Computed values

Compound; System; Method; Remark; Gibbs energy of the reactant complex relative to the separated reactants (25 °C) [kJ/mol]; Gibbs energy of the first intermediate relative to the separated reactants (adduct, 25 °C) [kJ/mol]; Gibbs energy of the second transition state relative to the separated reactants (Si-F forms and H transfer, 25 °C) [kJ/mol]; Gibbs energy of the second intermediate relative to the separated reactants (adduct, 25 °C) [kJ/mol]; Gibbs energy of the third transition state relative to the separated reactants (2 H transfers, 25 °C) [kJ/mol]; Gibbs energy of the third intermediate relative to the separated reactants (adduct, 25 °C) [kJ/mol]
Si-N bond breaking by aqueous NH4⁺/HF2⁻ etchant in the Si nitride model cluster SiF3-N(SiH3)2; 3 further explicit waters, etchant at 1 mol/L, its parts already together, associative path; LC-ωPBE-D3(BJ)/SMD//B3LYP-D4; this method missed its lab check; 31.5; -15.9; 14.7; 2.5; 2.0; -55.2